Simulation summary

| Crystal | Method | Remark | Cahill-Pohl lower limit to the thermal conductivity at room temperature [W m-1 K-1] | Cahill-Pohl lower limit to the thermal conductivity at high T [W m-1 K-1] | Longitudinal wave velocity [km/s] | Transverse sound velocity [km/s] |
|---|---|---|---|---|---|---|
| a-Ge₃₄Te₄₂Se₂₄ (at.%) | r²SCAN+rVV10 | a learned potential made the glass; its conductivities tend to be high | 0.26 | 0.27 | 2.29 | 1.26 |
| a-SnO₂–In₂O₃–ZnO (57.1 mol% SnO₂, 14.3 mol% In₂O₃, 28.6 mol% ZnO) | r²SCAN+rVV10 | a learned potential made the glass | 0.89 | 0.99 | 4.84 | 2.45 |
| a-(HfO₂)₀.₆₅₄(La₂O₃)₀.₁₁₇(Y₂O₃)₀.₁₁₇(SiO₂)₀.₁₁₁ | r²SCAN+rVV10 | a learned potential made the glass | 0.87 | 0.96 | 4.78 | 2.46 |
| a-Hf₀.₇₆Zr₀.₁₇Y₀.₀₇O₀.₈₄N₀.₇₅ | r²SCAN+rVV10 | a learned potential made the glass | 0.92 | 1.0 | 5.03 | 2.61 |